Simulation summary

TASK run on MgHgTe2 (Cm) finished: electron band mass = 0.18 m₀
PBEsol run on Sr2MgCrO6 (I4/m) finished: softest optical mode frequency at q = 0 (negative if unstable) = 43.56 cm⁻¹
rVV10 run on InSiTe2S (C2) finished: calculated band gap Eg = 0.25 eV
BEEF-vdW run on Co2NiAl (P4/mmm), pressurized to 3 GPa (remark: without LO-TO splitting) finished: highest-frequency Γ mode without LO–TO splitting = 350 cm⁻¹
SevenNet-0 (machine-learned potential) run on MgCd2ZnSO3 (Pm) finished: softest optical mode frequency at q = 0 (negative if unstable) = 58.04 cm⁻¹
PBEsol run on Cu2CdGeSe2S2 (P1) finished: B0 = 72 GPa
r2SCAN+D4 run on Cs3Tl2InO6 (C2/m) (remark: doubtful) finished: hole effective mass mh* harmonically averaged over directions = 1.713 m₀
PET-MAD-S 1.6 (machine-learned potential) run on KNa2Au3P2 (R-3m), under +3% shear between [1-100] and [0001] finished: ΔE vs. the undeformed cell = 1.033 meV atom⁻¹, tangential stress = 0.478 GPa
SevenNet-l3i5 (machine-learned potential) run on A15 Ti3Ir (Pm-3n), +3.6% biaxial strain in the (001) plane (remark: without LO-TO splitting) finished: highest-frequency Γ mode without LO–TO splitting = 380 cm⁻¹
PBEsol run on Hf2CoN (Cmcm), -1.6% [010] uniaxial strain finished: average volume per atom = 13.5 A^3/atom
optB88-vdW run on HfTaRh2 (P-1) (remark: doubtful: it includes the strain energy of another functional's geometry) finished: formation energy = -0.65 eV/atom
PBEsol run on Mg3Pt2ZnSi2 (P3m1) (remark: without LO-TO splitting) finished: highest-frequency Γ mode without LO–TO splitting = 342 cm⁻¹